Calculated properties

Crystal	Space group	System	Method	Remark	Result
one adsorbed Si atom on an Ru(10-10) substrate	-	-	transition-state theory on RPBE with PBEsol's prefactor	the same calculation in r2SCAN+rVV10 missed its lab check on barriers; the program warned about an electronic state; the slab's magnetism may be an artefact	rate per path of hopping in the easiest direction (25 °C) 3300 s⁻¹; rate per path of hopping in the easiest direction (100 °C) 250000 s⁻¹; rate per path of hopping in the easiest direction (250 °C) 3.5e+07 s⁻¹; rate per path of hopping in the easiest direction (400 °C) 5.4e+08 s⁻¹
gaseous RuBr3	-	name: ruthenium tribromide	binary-encounter-Bethe (BEB) theory on Hartree-Fock orbitals with an ωB97M-V threshold	not checked against measurements	total electron-impact ionization cross section at 10 eV 0.0462 Å²; total electron-impact ionization cross section at 12 eV 0.423 Å²; total electron-impact ionization cross section at 15 eV 2.76 Å²
reaction Rh(hfac)(CO)2* → Rh(CO)2* + hfac* on Rh(111) precovered with 2.5 I per nm²	-	1.57 nm² cell, hfac: hexafluoroacetylacetonate	rev-vdW-DF2	this method missed its lab check on clean surfaces' barriers; a ligand is bound by another atom than usual; the barrier may be too high, as the path starts above the reactants' lowest state	reverse activation barrier from the separately adsorbed products 1.10 eV
the aqueous conversion of [Ba(HO2)(H2O)8]⁺ (capped square antiprismatic, singlet, ligand bound by 1 OH, protonated at coordinated O) to [Ba(HO2)(H2O)8]⁺ (capped square antiprismatic, singlet, ligand bound by 1 O, protonated at O)	-	ligand, in any protonation state: peroxide	r2SCAN-D4/SMD//B3LYP-D4 with no outer waters	not checked against measurements	standard Gibbs energy change at 25 °C 5.2 kJ/mol
silylation Ru(CH2CHCH2)2(cod) + Si2H6 = Ru(CH2CHCH2)(SiH3)(cod) + SiH3CH2CHCH2, gas phase	-	cod: 1,5-cyclooctadiene	PW6B95-D3(BJ)//ωB97X-D3(BJ)	not checked against measurements; part of the path wasn't followed, so the barrier may be higher; a far lower saddle may exist	activation enthalpy at 298 K (from separated reactants, singlet path) 108.0 kJ/mol
coherently strained Al0.25Ga0.75As on GaAs(001)	-	Ga atom (bonded to 1 H at 1.89 Å and 3 As at 2.40 to 2.41 Å; bonded to the added H; 6.7 Å into the Al0.25Ga0.75As from the interface) at interstitial H (charge +1; 5.6 Å into the Al0.25Ga0.75As from the interface) in a stack	HSE06 ΔSCF	atoms' shifts narrowly missed their lab check; one small model of the interface; the alloy is an ordered stand-in	core-level Ga 2p binding-energy shift (relative to the same atom without the defect) 0.81 eV
hexagonal La2O3	-	Hf-on-La substitution complexed with a native O interstitial, charge 0, spin 1/2, about Cs symmetry, nucleus: Hf with 5 O at 2.00 to 2.11 Å, part of the defect, 3.32 Å from the atom with the most spin	PBEsol on HSE06 geometries	this charge is never the stable one	net spin on the atom (in its Voronoi cell) 0.004 electrons
gaseous CrI	-	name: chromium monoiodide	binary-encounter-Bethe (BEB) theory on G0W0 levels//ωB97X-D3(BJ)	not checked against measurements	peak total electron-impact ionization cross section 10.6 Å²; electron energy at the peak of the ionization cross section 61 eV
amorphous GeS2	-	reaction Ge-S + H2S → Ge-SH + H-S of one molecule with one Ge-S bond, at one 2.42 Å bond picked for a low product, with the attacked Ge bonded to 2 S, and the leaving S to 2 Ge at an angle of 89° to the bond	r2SCAN+rVV10	a learned potential made the glass; leaves out any barrier to the bond's final parting	zero-point correction to the transition-state energy (relative to the free gas and the empty glass) 0.00 eV
amorphous GeSe2	-	reaction Se-Se + H2 → Se-H + H-Se of one molecule with one Se-Se bond, at one 2.41 Å bond picked for a low transition state, with the attacked Se bonded to 1 Ge and 1 Se, and the leaving Se to 1 Se and 1 Ge at an angle of 96° to the bond	PBE0-D3(BJ) on r2SCAN+rVV10 geometries	the same calculation in r2SCAN+rVV10 missed its lab check on reaction energies; a learned potential made the glass; other bonds change too	reaction energy (from the free gas and the empty glass, negative if favourable) -0.20 eV
the aqueous cleavage of the Y-O bond of YCl2(H2O)-OY(OH)2(H2O) (a cluster model of Y2O3) by HCl	-	3 further explicit waters, etchant at 1 mol/L, its parts already together, a path on which the metal first binds the new group	PBE0-D3(BJ)/SMD//B3LYP-D4	this method missed its lab check; includes the metal's uptake of water; the metal may hold too few waters; forms with a further bridge, which can be much lower, were left out	Gibbs energy of the intermediate relative to the separated reactants (with the bond whole and a new group other than water on the metal, 25 °C) -126.7 kJ/mol; Gibbs energy of the second transition state relative to the separated reactants (Y-O breaks, 25 °C) -83.1 kJ/mol; Gibbs energy of the product complex relative to the separated reactants (25 °C) -96.3 kJ/mol
amorphous indium zinc oxide with an atomic In:Zn ratio of 1:3	-	O atom (bonded to 2 In and 2 Zn; 3.31 Å from the defect) at interstitial H (charge -1; as a hydroxyl; nearest metals In at 2.5 Å, Zn at 2.5 Å, Zn at 2.6 Å, Zn at 2.6 Å and Zn at 2.7 Å)	HSE06 on r2SCAN geometries	such values missed their lab check; a learned potential made the glass; it may ionize in a larger cell; metals trap two of the electrons, and in HSE06 such forms are almost never as stable as charge +1; includes a lasting rearrangement of the glass	quadrupole coupling C_Q of ¹⁷O 2.85 MHz
amorphous In-Ga-Zn-O (In:Ga:Zn = 5:1:6)	-	O atom (bonded to 3 In and 1 Zn at 1.96 to 2.25 Å), defect-free quenched configuration #6	HSE06 on r2SCAN geometries	such values missed their lab check; a learned potential made the glass	quadrupole coupling C_Q of ¹⁷O -2.14 MHz
bare TiN(100)	-	O atom (bonded to C and Si) of intact adsorbed Si(OEt)4, coverage 0.86 per nm²	r2SCAN on r2SCAN+rVV10 geometries	the hole is probably overscreened in this small cell	Bader charge of O (with the core hole, counting its charge) -0.81 e; adsorbate's gain of Bader electrons with the core hole (which overstates the charge transfer) 0.61
diamond cubic Si	Fd-3m	Zn on Si's site next to interstitial F, net spin 1 μB at charge 0 and 0 μB at charge -1	HISS	from an extrapolated curve; such barriers missed their lab check, and real ones can be far lower	classical capture barrier from the configuration-coordinate curves (electron capture at charge 0) 0.31 eV; classical capture barrier from the configuration-coordinate curves (hole capture at charge -1) 0.34 eV
NH2/NH-terminated β-Si3N4(0001) (6.0 NH2 nm⁻², 6.0 NH nm⁻²)	-	band of the antisymmetric Hf-N stretch of N bonded to two C and Hf (mixed with the rock of CH3 bonded to N; one mode per cell) at the reacting site after the step N-H* + Hf(NMe2)4 → N-Hf(NMe2)3* + HNMe2, simulation cell of 1.5 nm²	DFT-PBEsol	not checked against measurements; the product may have lower forms; less sure, as it couples to atoms that were held	infrared intensity (per cell, field normal to the surface) 6.9 km/mol
hydroxyl-covered β-Ga2O3(010) surface bearing 5.8 terminal and 5.8 bridging OH groups nm⁻²	-	reaction O-H* + GaI3 → O-GaI2* + HI (first ligand exchange), surface supercell of 1.37 nm²	ωB97M-V//r2SCAN+rVV10	r2SCAN+rVV10 missed its lab check on barriers; a lower path may exist	activation barrier (from the adsorbed state) 1.59 eV; transition-state energy (relative to the separated reactants) -0.19 eV; reverse barrier (from the adsorbed products) 0.89 eV; overall barrier (largest rise from any state to a later one, desorption included) 1.59 eV
Ga/V-codoped ZrO2 in the antipolar Pbca phase, 6.25 cation% Ga and 6.25 cation% V	-	zero stress, one Zr28Ga2V2O64 special quasirandom structure (SQS)	r2SCAN+rVV10	-	effective coordination number of O 3.3; mean bond length of O 2.110 Å
Al2O3/Al0.25Ga0.75N(0001)	-	O atom (bonded to 1 H at 0.98 Å and 2 Al at 1.77 to 1.81 Å; bonded to the added H; 4.9 Å into the amorphous Al2O3 from the interface at the Ga face (0001) of Al0.25Ga0.75N) at interstitial H (charge +1; 4.9 Å into the amorphous Al2O3 from the interface at the N face (000-1) of Al0.25Ga0.75N) in a stack	r2SCAN ΔSCF on HSE06 geometries	atoms' shifts narrowly missed their lab check; one small model of the interface; the glass has partly ordered	core-level O 1s binding-energy shift (relative to the same atom without the defect) 3.12 eV
adsorbate-free W(110) surface	-	ordered monolayer of the carboxylic acid C13H23F3O2 (R-COOH → RCOO* + ½ H2, R = 12,12,12-trifluorododecyl), molecules packed at 4.04 per nm², 2 to a cell	rev-vdW-DF2	this kind of calculation missed its lab check; such tilts were far too large; a carboxylate has bent over, and binds through its carbon too	mean tilt of the tails from the surface normal 42 degrees
bare iridium (111) substrate	-	loss peak (mostly the umbrella of CH3 bonded to N) in the infrared difference spectrum (after less before, reacting groups only, field normal to the surface, 20 cm-1 line width) of the step NMe2* + H* → HNMe2 (earlier: HNMe2 dissociates at a bond to H), simulation cell of 1.0 nm²	r2SCAN+rVV10	such values missed their lab check in r2SCAN+rVV10; the product may have lower forms	harmonic wavenumber 1440 cm-1
amorphous Ga-Zn oxide (Ga:Zn = 5:1)	-	Ga atom (bonded to 4 O; 3.95 Å from the defect) at an O vacancy (charge 0; the missing O was bonded to 1 Ga and 2 Zn; nearest metals Ga at 1.5 Å, Zn at 1.6 Å, Zn at 2.5 Å, Ga at 3.2 Å and Ga at 3.5 Å)	HSE06 on r2SCAN geometries	such values missed their lab check; a learned potential made the glass; the sign means little, as η is near 1	quadrupole coupling C_Q of ⁷¹Ga 13.3 MHz
Re/1H-WSe2 free-standing monolayer with two adjacent top-face Se monovacancies (one Re atom)	-	as-landed position, atom supplied from below	r2SCAN+rVV10	this method missed its lab check	height above the sheet's mid-plane -0.28 Å
α-cristobalite SiO2(101) surface with 4.9 single silanol groups/nm²	-	reaction O-WF5* + AcOH → O-WF4(OAc)* + HF (co-reactant's ligand exchange; following O-H* + WF6 → O-WF5* + HF; the grafted W is bonded to one O of the surface), simulation cell of area 1.63 nm²	r2SCAN+rVV10	so low a frequency is only rough	lower bound on the transition state's imaginary frequency 122 cm-1